[r2SCAN on HSE06 geometries] diamond-cubic Ge, Mn in an interstitial position, at the measured lattice, charge +1, spin 2, about C3v symmetry, nucleus: Ge with 4 Ge at 2.43 to 2.44 Å, 5.02 Å from the atom with the most spin, mean of 3 alike (remark: the isotropic part lacks core polarization): isotropic ⁷³Ge hyperfine constant = -2.26 MHz, ⁷³Ge axial hyperfine parameter b (defined by A∥ = a + 2b) = -0.32 MHz
[DD-PBE0 on HSE06 geometries] rutile GeO2 [P42/mnm, No. 136], Y replacing Ge, charge +1, spin 1, about C2v symmetry, nucleus: Ge with 6 O at 1.79 to 1.94 Å, 1.94 Å from the atom with the most spin, mean of 2 alike (remark: the isotropic part lacks core polarization): isotropic ⁷³Ge hyperfine constant = 3.71 MHz, ⁷³Ge axial hyperfine parameter b (defined by A∥ = a + 2b) = 0.11 MHz
[HSE06] zinc-blende Si0.5Ge0.5, Ag replacing Si, an ordered alloy, charge -1, spin 1, about C3v symmetry, nucleus: Ge with 4 Si at 2.39 to 2.40 Å, 6.12 Å from the atom with the most spin, mean of 3 alike (remark: the ground state is unsure; the isotropic part lacks core polarization): isotropic ⁷³Ge hyperfine constant = -3.25 MHz, ⁷³Ge axial hyperfine parameter b (defined by A∥ = a + 2b) = -0.65 MHz
[r2SCAN on HSE06 geometries] w-AlN, defect pair of Ge replacing Al and an Al-site vacancy, charge 0, spin 1, about C1 symmetry, nucleus: Ge with 4 N at 1.79 to 1.90 Å, part of the defect, 3.75 Å from the atom with the most spin (remark: the isotropic part lacks core polarization): isotropic ⁷³Ge hyperfine constant = 0.46 MHz, ⁷³Ge axial hyperfine parameter b (defined by A∥ = a + 2b) = 0.03 MHz
[HSE06] cubic Y2O3, defect pair of Ge replacing Y and N replacing O, charge -1, spin 1/2, on the Y site with 6 O at a mean 2.28 Å, about C1 symmetry, nucleus: Ge with 1 N at 1.82 Å and 2 O at 1.91 to 1.95 Å, part of the defect and with the most spin (remark: this charge is never the stable one; the isotropic part lacks core polarization): isotropic ⁷³Ge hyperfine constant = -687 MHz, ⁷³Ge axial hyperfine parameter b (defined by A∥ = a + 2b) = -18.6 MHz
[DD-PBE0 on HSE06 geometries] diamond (C), defect pair of substitutional Ge and substitutional O, charge -1, spin 1/2, about C1 symmetry, nucleus: Ge with 1 O at 1.71 Å and 4 C at 1.81 to 2.24 Å, part of the defect, 2.57 Å from the atom with the most spin (remark: the isotropic part lacks core polarization): isotropic ⁷³Ge hyperfine constant = 6.00 MHz, ⁷³Ge axial hyperfine parameter b (defined by A∥ = a + 2b) = 0.41 MHz